Calculated properties

Compound; System; Method; Remark; Effective correlation energy U (charge +1) [eV]; Effective correlation energy U (charge 0) [eV]; Effective correlation energy U (charge -1) [eV]
C vacancy near the interface of SiO2 on 4H-SiC(11-20); 5.3 Å past interface 2 into 4H-SiC, position bonded to 4 silicon atoms; HISS; "one site in one model; the same calculation in HSE06 missed its lab check"; 0.07; 1.28; -0.05